First-principles data

We ran HSE06 on the Si-N pair (Si_Hf–N_i) in monoclinic HfO2 [P2_1/c, No. 14] (charge 0, spin 1/2, about C1 symmetry, nucleus: Hf with 7 O at 2.00 to 2.19 Å, 3.07 Å from the atom with the most spin) (remark: this charge is never the stable one; the isotropic part lacks core polarization) and found that its hafnium-177 hyperfine interaction tensor eigenvalue closest to zero is 17.2 MHz, its ¹⁷⁷Hf principal hyperfine coupling constant (middle by magnitude) is 17.5 MHz and its ¹⁷⁷Hf HFC principal value A_ii (greatest in magnitude) is 24.9 MHz.